Calculated properties

Al2TeSe [R3m] was studied in MACE-MPA-0+D3(BJ) (machine-learned potential), where its bulk modulus B equals 30 GPa.

Within PET-OMat-S (machine-learned potential), S8Sn3Zr [R-3m] is found to have a bulk modulus B of 36 GPa.

Within PET-OMat-S (machine-learned potential), Co2Ni2Pt [R-3m] is found to have a bulk modulus B of 194 GPa.

Cd3S2Se [P3m1] was studied in PET-OMat-S (machine-learned potential), where its bulk modulus B equals 50 GPa.

Ge2O8SiSn [Immm] was studied in MACE-MPA-0 (machine-learned potential), where its bulk modulus B equals 208 GPa.

V2WMo [Fm-3m] was studied in PET-OMat-S (machine-learned potential), where its bulk modulus B equals 228 GPa.

PtAg3 [Pm-3m] was studied in PET-OMat-S (machine-learned potential), where its bulk modulus B equals 122 GPa.

Within RPBE, SnTe2Zn [R-3m] is found to have a bulk modulus B of 47 GPa.